Computed values

| Formula | Symmetry | Case | Method | Remark | Work function [eV] |
|---|---|---|---|---|---|
| AgBi2F8 | C2/m | (110) facet, 7.0 Å film | GAM | - | 6.69 |
| Fe2Pd3Ni | - | (100)-oriented film, about 12 Å thick ({112} on the underlying tetragonal axes), with Co for the outermost Fe | BLYP | - | 3.90 |
| TbAg2Si2 | I4/mmm | (100) surface, 4.1 Å film | PBEsol+SOC | - | 4.11 |
| Y4Zn3Al | R-3m | (10-10) facet, 4.3 Å film | hybrid DFT (HSE06) | - | 3.24 |
| Fe2Mo | P63/mmc | (10-10) surface, 12.0 Å film | DFT (r2SCAN) | doubtful | 4.29 |
| MoCo5 | P-62m | (10-10) facet, 7.5 Å film | HSEsol | - | 4.63 |
| CaMgBi | - | (100)-oriented film, about 9 Å thick (on the ordered crystal's own axes), with La for the outermost Ca | DFT (r2SCAN) | - | 3.13 |
| SrPt2CuSi2 | - | (10-10)-oriented film, about 11 Å thick (on the ordered crystal's own axes), with Pd for the outermost Pt | SG4 | - | 4.29 |